First-principles data

compound & case & method & remark & result \\
\hline
amorphous phase of In-Ga-Zn-O with 4:1:1 cation stoichiometry & Zn atom (with a share of the trapped electrons; neighbours O at 1.93, 1.94 and 2.15 Å; nearest metal In at 2.64 Å; 1.76 Å from the defect) at an O vacancy with one H 3.6 Å away (charge -1; as H on metal; the missing O was bonded to 2 In, 1 Ga and 1 Zn; the metals nearest to the vacant site are Zn at 1.8 Å, In at 1.8 Å, Zn at 2.5 Å, In at 2.7 Å and In at 3.5 Å) & HSE06 ΔSCF on r2SCAN geometries & not checked against measurements; a learned potential made the glass; it may ionize in a larger cell; metals trap two of the electrons, and in HSE06 such forms are almost never as stable as charge +1; without the cell's charged background, about 0.2 eV higher per unit of positive charge & core-level Zn 2p binding-energy shift (relative to its element's mean in the defect-free film) -0.26 eV \\
amorphous gallium zinc oxide with an atomic Ga:Zn ratio of 1:5 & Zn atom (with a share of the trapped electrons; neighbours O at 2.05, 2.06 and 2.14 Å; nearest metal Zn at 2.42 Å; 3.67 Å from the defect) at interstitial H (charge -1; as a hydroxyl; nearest metals Zn at 2.3 Å, Zn at 2.3 Å, Zn at 2.4 Å, Zn at 2.6 Å and Zn at 2.9 Å) & HSE06 ΔSCF on r2SCAN geometries & not checked against measurements; a learned potential made the glass; it may ionize in a larger cell; metals trap two of the electrons, and in HSE06 such forms are almost never as stable as charge +1; includes a lasting rearrangement of the glass; without the cell's charged background, about 0.2 eV higher per unit of positive charge & core-level Zn 2p binding-energy shift (relative to its element's mean in the defect-free film) -0.53 eV \\
amorphous indium zinc oxide with an atomic In:Zn ratio of 1:5 & metal with a share of the trapped electrons at an O vacancy holding one H (charge -1; with two electrons trapped on metals) & LAK ΔSCF on r2SCAN geometries & not checked against measurements; a learned potential made the glass; without the cell's charged background, about 0.2 eV higher per unit of positive charge; most sites may ionize in a larger cell; some sites include a lasting rearrangement of the glass; most sites are probably less stable than at charge +1 & core-level Zn 2p binding-energy shift (relative to its element's mean in the defect-free film, mean over the 4 sites where it's bonded to 2 O) 0.31 eV; core-level Zn 2p binding-energy shift (relative to its element's mean in the defect-free film, mean over the 4 sites where it's bonded to 2 O and 1 H) 0.50 eV; core-level Zn 2p binding-energy shift (relative to its element's mean in the defect-free film, mean over the 13 sites where it's bonded to 3 O) -0.06 eV \\
amorphous Al2O3 on amorphous InGaZnO4 & Zn atom (bonded to 4 O at 1.98 to 2.17 Å and 1 F at 2.19 Å; bonded to the added F; 7.0 Å into the amorphous InGaZnO4 from the other interface) at an O vacancy with added F (charge +1; 6.3 Å into the amorphous InGaZnO4 from the interface) in a stack & HSE06 ΔSCF & atoms' shifts narrowly missed their lab check; one small model of the interface & core-level Zn 2p binding-energy shift (relative to the same atom without the defect) 0.54 eV \\
amorphous phase of In-Ga-Zn-O with 3:2:1 cation stoichiometry & Zn atom (neighbours O at 1.94, 2.00 and 2.09 Å; H at 1.53 Å; nearest metal Ga at 3.02 Å; 1.53 Å from the defect) at an O vacancy holding two H (charge 0; as two H on metals; the missing O was bonded to 1 In, 1 Ga and 1 Zn; nearest metals Ga at 1.8 Å, Zn at 1.9 Å, In at 2.2 Å, Ga at 3.2 Å and Ga at 3.5 Å) & r2SCAN ΔSCF & not checked against measurements; a learned potential made the glass & core-level Zn 2p binding-energy shift (relative to its element's mean in the defect-free film) 0.15 eV \\
zinc monoselenide & point defect Au_{Zn}, charge -1, atom: Zn with 4 Se at 2.41 to 2.47 Å, 4.0 Å from the defect & r2SCAN ΔSCF & such values missed their lab check, which had only other elements & core-level Zn 2p binding-energy shift (relative to the perfect crystal) -0.42 eV; initial-state part of the Zn 2p shift (relative to the perfect crystal) -0.40 eV; final-state (screening) part of the Zn 2p shift (relative to the perfect crystal) -0.02 eV \\
amorphous phase of In-Ga-Zn-O with 1:3:6 cation stoichiometry & Zn atom (neighbours O at 1.81, 1.89 and 2.01 Å; nearest metal Zn at 2.70 Å; 2.38 Å from the defect) at an O vacancy (charge +2; the missing O was bonded to 4 Zn; nearest metals Zn at 2.4 Å, Zn at 2.8 Å, Zn at 3.0 Å, Zn at 3.1 Å and Ga at 3.6 Å) & LAK ΔSCF on r2SCAN geometries & not checked against measurements; a learned potential made the glass; includes a lasting rearrangement of the glass; without the cell's charged background, about 0.2 eV higher per unit of positive charge & core-level Zn 2p binding-energy shift (relative to its element's mean in the defect-free film) 1.34 eV \\